compound	symmetry	functional	result
Y2CoRhO6	P2_1/c	r²SCAN+U	nearest neighbours (Co–O) 1.92 Å; nearest neighbours (Rh–O) 2.04 Å; nearest neighbours (Y–O) 2.22 Å
Ga2Te2S	Cc	r²SCAN+rVV10	nearest neighbours (Ga–S) 2.23 Å; nearest neighbours (Ga–Te) 2.64 Å
Cs3BiU2S9	P-3m1	r²SCAN+rVV10	nearest neighbours (U–S) 2.48 Å; nearest neighbours (Bi–S) 2.76 Å; nearest neighbours (Cs–S) 3.66 Å
Zr2PtAuAl2	P-6m2	r2SCAN	nearest neighbours (Au–Al) 2.56 Å; nearest neighbours (Pt–Al) 2.56 Å; nearest neighbours (Zr–Al) 2.98 Å